Calculated properties

r²SCAN predicts that A15 Cr₃Ge has a density of states within about 0.2 eV of the Fermi level of 0.715 states/eV per atom.

GGA-PBEsol predicts that GaCa₂Si₃ in #25 has a density of states within about 0.2 eV of the Fermi level of 0.387 states/eV per atom, a Drude plasma energy (mean over directions) of 4.827 eV and a resistivity times mean free path, ρλ (mean over directions) of 14.80 10⁻¹⁶ Ω m².

GGA-PBEsol gives Fe₂RhRuSr₂Si₄ in #21 a density of states within about 0.2 eV of the Fermi level of 0.635 states/eV per atom, a shear modulus (Hill average) of 66.87 GPa, a Young's modulus (Hill average) of 161.1 GPa, a Poisson's ratio (Hill average) of 0.205, a longitudinal speed of sound in a polycrystal of 5.517 km/s and a transverse speed of sound in a polycrystal of 3.361 km/s.

GGA-PBEsol predicts that Mo₂TiNb in #216 (in the unit cell of NbWMo₂) has a density of states within about 0.2 eV of the Fermi level of 1.054 states/eV per atom, a mean Fermi velocity of 5.291 10⁵ m/s, a Drude plasma energy (mean over directions) of 7.667 eV and a resistivity times mean free path, ρλ (mean over directions) of 5.226 10⁻¹⁶ Ω m².

r²SCAN predicts that AuAg in #51 (in the unit cell of PdAu) has a density of states within about 0.2 eV of the Fermi level of 0.235 states/eV per atom and a mean Fermi velocity of 12.62 10⁵ m/s.

rev-vdW-DF2 gives NiRh₂ZnC in #123 a density of states within about 0.2 eV of the Fermi level of 0.273 states/eV per atom.

r²SCAN gives ordered W₀.₃₇₅Mo₀.₆₂₅ in #99 (in the unit cell of Ta₃Mo₅) (remark: doubtful) a density of states within about 0.2 eV of the Fermi level of 0.474 states/eV per atom.

HSE gives ZnMg in R-3m a density of states within about 0.2 eV of the Fermi level of 0.344 states/eV per atom.

HISS predicts that ScNiGe in P-62m has a density of states within about 0.2 eV of the Fermi level of 0.426 states/eV per atom.

GGA-PBEsol gives Al₃Ag₂Ba in #191 a density of states within about 0.2 eV of the Fermi level of 0.364 states/eV per atom, a shear modulus (Hill average) of 39.79 GPa, a Young's modulus (Hill average) of 100.6 GPa, an elastic constant C11 of 110.5 GPa, an elastic constant C12 of 45.78 GPa and an elastic constant C13 of 47.55 GPa.

GGA-PBEsol predicts that SnInNi in #46 (remark: doubtful) has a density of states within about 0.2 eV of the Fermi level of 0.490 states/eV per atom.

rev-vdW-DF2 predicts that Hf2WAg in P4/mmm has a density of states within about 0.2 eV of the Fermi level of 0.795 states/eV per atom and a mean Fermi velocity of 4.194 10⁵ m/s.

HISS+SOC gives Al₂VTi₃N₂ in #156 a density of states within about 0.2 eV of the Fermi level of 0.350 states/eV per atom.

GGA-PBEsol gives SnAg₂Sb in #166 a density of states within about 0.2 eV of the Fermi level of 0.376 states/eV per atom, a mean Fermi velocity of 10.42 10⁵ m/s, a Drude plasma energy (mean over directions) of 7.369 eV, a Drude plasma energy (in the basal plane) of 6.834 eV, a Drude plasma energy (along c) of 8.336 eV and a resistivity times mean free path, ρλ (mean over directions) of 10.18 10⁻¹⁶ Ω m².

HSE gives CuIrBa₂ in #160 a density of states within about 0.2 eV of the Fermi level of 0.360 states/eV per atom.

OFR2 predicts that In₂Cu₄TiZr in #123 has a density of states within about 0.2 eV of the Fermi level of 0.409 states/eV per atom.

optB88-vdW predicts that Ti₂ScB₄ in #71 has a density of states within about 0.2 eV of the Fermi level of 0.474 states/eV per atom.

vdW-DF-cx gives PdTa₂ in #129 a density of states within about 0.2 eV of the Fermi level of 0.818 states/eV per atom.

DFT-LDA predicts that ZrHf₂N in #71 has a density of states within about 0.2 eV of the Fermi level of 0.696 states/eV per atom and a mean Fermi velocity of 3.019 10⁵ m/s.

SCAN gives Al₃MoSc₄ in #139 a density of states within about 0.2 eV of the Fermi level of 0.420 states/eV per atom.

GGA-PBEsol gives AlGa₃Ca in #107 (in the unit cell of BaGa₃Al) a density of states within about 0.2 eV of the Fermi level of 0.304 states/eV per atom, a Drude plasma energy (mean over directions) of 5.263 eV, a Drude plasma energy (in the basal plane) of 5.787 eV, a Drude plasma energy (along c) of 4.015 eV, a resistivity times mean free path, ρλ (mean over directions) of 16.05 10⁻¹⁶ Ω m² and a resistivity times mean free path, ρλ (in the basal plane) of 13.74 10⁻¹⁶ Ω m².

HSE predicts that BaSrIn2 in P4/mmm has a density of states within about 0.2 eV of the Fermi level of 0.445 states/eV per atom and a mean Fermi velocity of 7.532 10⁵ m/s.

HSE predicts that CuScMg₂ in #216 has a density of states within about 0.2 eV of the Fermi level of 0.512 states/eV per atom, a mean Fermi velocity of 5.027 10⁵ m/s, a shear modulus (Hill average) of 32.97 GPa, a Young's modulus (Hill average) of 82.89 GPa, an elastic constant C11 of 79.72 GPa and an elastic constant C12 of 45.49 GPa.

HSE predicts that GaNbY in #129 (in the unit cell of YNbSi) has a density of states within about 0.2 eV of the Fermi level of 0.365 states/eV per atom.